Calculated properties

tetragonal Co4PtAl5 (space group P4/mmm, tetragonal), +1.6% biaxial strain parallel to (001) by r2SCAN -> out-of-plane strain normal to (001) -1.668 %